DFT results

Crystal & Case & Method & Remark & Ruthenium 3d5/2 core-electron binding energy shift (ΔCEBE) from the same level in the substrate [eV] & Ru 3d5/2 initial-state shift vs. the substrate line [eV] & Screening component of the substrate-referenced ruthenium 3d5/2 binding-energy shift [eV] \\
\hline
bare RuAl(110) & surface Ru atom (bonded to 6 Al and 4 Ru, and to I of the adsorbate; 0.1 Å above the adsorbate-free surface's top heavy atom; one of 2 alike) beside intact adsorbed HI, coverage 1.00 per nm² & r²SCAN ΔSCF on r²SCAN+rVV10 geometries & its lab check passed, but had no case like this; at best metastable, as a reacted form is lower & -0.03 & 0.08 & -0.11 \\